## Ta2NiC2 in Immm
r²SCAN results
total magnetic moment per atom: 0.00 μB per atom

## CsKBa2F6 in P21/m, no. 11
r²SCAN results
calculated Eg^dir: 6.73 eV

## MnRuAl in P3m1
GGA-PBE results
enthalpy of formation: -0.38 eV per atom

## CaRuP in P4/nmm, no. 129
r²SCAN results
enthalpy of formation: -0.92 eV per atom